gaseous Co(OH), name: hydroxocobalt by binary-encounter-Bethe (BEB) theory on Hartree-Fock orbitals with an ωB97M-V threshold (remark: not checked against measurements; its ionization threshold is unsure; Hartree-Fock's electronic state may differ from DFT's; spin-contaminated) → total electron-impact ionization cross section at the peak 5.14 Å², electron impact energy at maximum σ_ion 85 eV
the aqueous equilibrium [Zn(H3SiO4)(H2O)5]⁺ ⇌ [Zn(H3SiO4)(OH)(H2O)4] + H⁺, ligand, in any protonation state: silicate by ωB97M-V/SMD//B3LYP-D4 with no outer waters and a literature proton hydration energy (remark: this method missed its lab check; the method's mean absolute error on like measurements is 4.1 log units) → acid ionization constant (pK_a) at 25 °C 8.3, Δ_rG⦵(25 °C) 47.5 kJ mol⁻¹